DFT results

Formula & Symmetry & Case & Functional & Remark & HSE06 conduction band offset relative to rutile TiO$_2$ [eV] \\
\hline
Mg2Sn2AsP3 & C2 & (11-1) surface, against: TiO2 & band alignment (HSE06, as a correction to r2SCAN+rVV10) & about 0.7 eV more on a face of like energy & 1.11 \\